Calculated properties

CuGaS4Sn in I-4, No. 82 by r²SCAN -> calculated band gap 1.29 eV
fluorite-type Al2Cu by r²SCAN -> energy of formation -0.21 eV/atom; vs experimental value: Al2Cu (θ, I4/mcm): formation enthalpy -40.2 kJ/mol
CaZn2 in Imma, No. 74 by r2SCAN+rVV10 -> elongation of the equilibrium shape 1.25, flatness of the equilibrium shape 1.02, share of the equilibrium shape on its main form of face 42 %, mean surface energy of the equilibrium shape 0.975 J/m², formation energy of a 5 nm particle -0.147 eV per atom, sphericity of the equilibrium shape 0.93
Heusler InPd2Zr by GGA-PBEsol -> shear modulus 37 GPa, Young's modulus 102 GPa
Cu2Mn5NdO12 in Immm, No. 71 by r²SCAN (remark: 4f moments left out) -> largest atomic moment 3.37 μB, magnetisation 0.95 T, size of the spin polarisation at Fermi level 100 %, lead of parallel spins over the best other order 22 meV per magnetic atom
Cl4Pt4Te3(011) surface in P-1, No. 2 by HSE06, as a correction to r2SCAN+rVV10 -> ionisation energy by HSE06 at the most stable face 6.09 eV, electron affinity by HSE06 5.02 eV
Be8Cd15O24Ta in P1, No. 1 by r²SCAN -> energy of formation -1.80 eV/atom
AlLa in Cmcm, No. 63 by r²SCAN -> bulk modulus 55 GPa
B6CdHfO18Sr6 in R-3, No. 148 by r²SCAN -> energy of formation -3.00 eV/atom
P2Rh3Sr in C2/m, No. 12 by r²SCAN -> shear modulus 68 GPa, Young's modulus 179 GPa
N2TiZr2 in C2/m, No. 12, F interstitial defect (F_i) by r²SCAN -> binding energy of one added F atom 3.37 eV, volume that one added F atom takes up 4.5 Å³, change of the cell's net moment with one F atom added 0.00 μB
Sb3Sc4Se in Cmmm, No. 65 by GGA-PBEsol -> calculated band gap 0.00 eV
GeSi2V5(111) surface in I4/mcm, No. 140 by r²SCAN -> surface energy 2.58 J/m2
Ti4NiC2 in Cmcm, (130) surface by RPBE -> adsorption energy of H by RPBE -1.00 eV
Sc2TaB6 in P6/mmm by r2SCAN+rVV10 -> energy of formation -0.98 eV/atom
N4ScZr3 in Pm-3m, No. 221, S interstitial defect (S_i) by r²SCAN (remark: with one N atom pushed out of its site) -> volume that one added S atom takes up 23.4 Å³